{"compound": "alpha-aluminum(III) oxide", "system": "oxygen self-interstitial, charge -1, spin 1/2, about C2 symmetry, nucleus: Al with 7 O at 1.85 to 2.14 Å, 1.85 Å from the atom with the most spin, mean of 2 alike", "method": "hybrid DFT (HSE06)", "remark": "this charge is never the stable one; the isotropic part lacks core polarization", "isotropic ²⁷Al HFCC [MHz]": -32.9, "²⁷Al anisotropic hyperfine constant b (A∥ = a + 2b) [MHz]": 0.84}